{"formula": "hexagonal GaInP₃Y", "sg": "P6₃mc", "xc": "HSE12", "computed band gap [eV]": 1.58}
{"formula": "W3Mo6Mn2Cr", "sg": "Imm2", "xc": "DFT-HSE06", "computed band gap [eV]": 0.00}
{"formula": "tetragonal magnesium sulfide", "sg": "P4₂/mnm", "xc": "DSH", "computed band gap [eV]": 5.48}
{"formula": "tetragonal Au₂GeTe₄Zn", "sg": "I4̄2m", "xc": "PBEsol+D3(BJ)", "computed band gap [eV]": 0.00}
{"formula": "tetragonal ordered Zr₀.₅Ti₀.₅SiO₄", "sg": "I4̄m2", "xc": "HSEsol", "computed band gap [eV]": 4.34}
{"formula": "trigonal CO₂Zr₆", "sg": "P3̄1m", "xc": "DFT-HSE06", "computed band gap [eV]": 0.00}
{"formula": "Ca2ZrSnN4", "sg": "P2/m", "xc": "TASK", "computed band gap [eV]": 1.99}
{"formula": "Sn2GeSi", "sg": "R3m", "case": "+1.5% biaxial strain in the (0001) plane", "xc": "TASK", "computed band gap [eV]": 0.15}
{"formula": "ZrPtGe", "sg": "F-43m", "xc": "DFT (LDA)", "computed band gap [eV]": 1.28}
{"formula": "orthorhombic ordered Ge₀.₄Si₀.₆", "sg": "Imm2", "xc": "DFT (LDA)", "computed band gap [eV]": 0.31}
{"formula": "Ba3Sc2ZrO9", "sg": "P-3m1", "case": "+1.5% biaxial strain in the (11-20) plane", "xc": "DFT-HSE06", "computed band gap [eV]": 0.00}
{"formula": "trigonal S₂TeZn₃", "sg": "P3m1", "xc": "HSEsol", "computed band gap [eV]": 1.14}
{"formula": "rhombohedral BaBi₂Hf", "sg": "R3̄m", "case": "+2% biaxial strain in the (0001) plane", "xc": "DFT-HSE06", "computed band gap [eV]": 0.00}
{"formula": "cubic AuCa₄", "sg": "Pm3̄m", "xc": "SCAN", "computed band gap [eV]": 0.00}
{"formula": "tetragonal Se₄SnZn₂", "sg": "I4̄2m", "xc": "evGW0@PBEsol", "computed band gap [eV]": 2.18}
{"formula": "C15 NbCr2", "sg": "Fd-3m", "case": "+1% biaxial strain in the (001) plane", "xc": "HISS", "computed band gap [eV]": 0.00}
{"formula": "Hg2Mg3S4Se", "sg": "R3m", "xc": "DFT-r2SCAN", "computed band gap [eV]": 0.57}
{"formula": "trigonal Hf₃SSe₅", "sg": "P3m1", "xc": "DSH", "computed band gap [eV]": 1.28}
{"formula": "tetragonal AgCd₂InS₄", "sg": "I4̄2m", "case": "at 1.5 GPa", "xc": "GW (G₀W₀@HSE06)", "computed band gap [eV]": 2.03}
{"formula": "monoclinic BaLaO₆SrTa", "sg": "Cm", "xc": "RS-DDH", "computed band gap [eV]": 5.87}
{"formula": "tetragonal HfIrMoZr", "sg": "P4mm", "xc": "vdW-DF2", "computed band gap [eV]": 0.00}
{"formula": "trigonal ordered CaAuAs₀.₅P₀.₅", "sg": "P3m1", "case": "+3.6% shear strain between [0001] and [11-20]", "xc": "DFT (LDA)", "computed band gap [eV]": 0.00}
{"formula": "monoclinic ordered Ga₂Se₁.₅S₀.₅Te", "sg": "Cm", "xc": "DSH", "computed band gap [eV]": 3.02}
{"formula": "tetragonal ordered Ta₁.₅Nb₀.₅W", "sg": "P4/mmm", "xc": "r2SCAN-L", "computed band gap [eV]": 0.00}
{"formula": "trigonal AsIn₃NSb", "sg": "P3m1", "case": "+1% uniaxial strain along [1-100]", "xc": "DFT-HSE06", "computed band gap [eV]": 0.00}
{"formula": "trigonal Al₂As₂GaP", "sg": "P3m1", "case": "at 4 GPa", "xc": "DD-r2SCANH", "computed band gap [eV]": 1.99}
{"formula": "rhombohedral CHf₂NNb", "sg": "R3m", "xc": "DFT-HSE06", "computed band gap [eV]": 0.00}
{"formula": "tetragonal InLiTiZr", "sg": "P4mm", "xc": "DFT-HSE06", "computed band gap [eV]": 0.00}
{"formula": "cubic tungsten", "sg": "Pm3̄n", "case": "+2.4% biaxial strain in the (110) plane", "experimental value": "unstrained W (β, Pm-3n): band gap 0 eV (a metal, no gap)", "xc": "DFT-r2SCAN", "computed band gap [eV]": 0.00}
{"formula": "rhombohedral Al₅As₄In₂Sb₃", "sg": "R3m", "xc": "HSE12", "computed band gap [eV]": 0.60}
{"formula": "Ag2RbPS4", "sg": "I-42m", "case": "on the lattice of Na2RbPS4", "xc": "DFT-PBEsol", "computed band gap [eV]": 0.61}
{"formula": "tetragonal Li₂MgSnTe₄", "sg": "I4̄", "xc": "DFT-PBEsol", "computed band gap [eV]": 1.19}